[r²SCAN+rVV10] Nb₄Pb₃Te (#129): net magnetic moment μ = 0.00 μB per atom
[r²SCAN+rVV10] Pt₈Te (112) (#139): surface energy γ = 1.41 J m⁻²
[r²SCAN with the gap of HSE06, with independent particles] ordered Hf₀.₅Ti₀.₅Ta₂O₄N₂ (#4): k_film(532 nm) = 0.00, real part of the film's complex refractive index at 532 nm = 2.68
[r²SCAN+rVV10] Rb₂AgGaAs₂ (#72): mean atomic volume = 26.8 Å³/atom
[r²SCAN+rVV10] CsAgSe (101̄1) (#194) (remark: perhaps lowered by a distortion): surface energy γ = 0.43 J m⁻²
[r²SCAN] Ca2SnO4 (P-62m), (10-10) surface: ionization potential = 6.07 eV
[r²SCAN] moissanite-6H (SiC): BTE-calculated LTC along the a axis at 300 K using r2SCAN = 420.67 W/(m K), lattice thermal conductivity along the b axis at 300 K (BTE, r2SCAN) = 420.67 W/(m K), lattice thermal conductivity along [001] at 300 K obtained by solving the BTE with r2SCAN force constants = 267.18 W/(m K), Λ50 at 300 K (phonon BTE, r2SCAN) = 640.8 nm, r2SCAN-BTE orientationally averaged lattice thermal conductivity at 300 K in the isotopically pure limit = 416.96 W/(m K), four-phonon contribution to the total scattering rate of heat-carrying phonons at 300 K (BTE, r2SCAN) = 1.1 % [observed: thermal conductivity 490 W/(m K) (6H, single crystal, in the basal plane, 300 K, high purity), thermal conductivity 273 W/(m K) (6H, single crystal, along c, 300 K, semi-insulating)]
[r²SCAN] Nb12RhGe3 (Fm-3), (100) surface: surface energy γ = 2.18 J m⁻²
[HSE] CuGaSi₂P₄ (#82): calculated VBM–CBM gap = 1.63 eV
[r²SCAN] ordered Ga₀.₂₅Al₀.₇₅ (#194): mean atomic volume = 16.2 Å³/atom
[r²SCAN+rVV10] Sc₂NiCu (211) (#225), no spin: vacuum work function = 3.44 eV
[r²SCAN+rVV10] PbSiF6 (P42/mcm): mean atomic volume = 12.8 Å³/atom
[r²SCAN+U, at 300 K with vibrations] Y₄Cr₂TaSbO₁₄ (#12): vibrationally corrected r²SCAN+U equilibrium volume at 300 K = 12.19 Å³/atom
[HSEsol] NbFeSb (F-43m): net magnetic moment μ = 0.00 μB per atom
[r²SCAN] hexagonal MgB₂: r2SCAN resistivity of a square wire of width 8 nm at 300 K = 17.6 μΩ·cm
[r²SCAN, from the optical spectrum] La5CuGeS4 (R3m): ωp,intra = 2.98 eV